Computed values

formula & space group & functional & mean density of states in a window of roughly ±0.4 eV centred on E$_F$ [states/eV per atom] \\
\hline
V$_3$C$_2$ & Cmcm & r2SCAN & 0.475 \\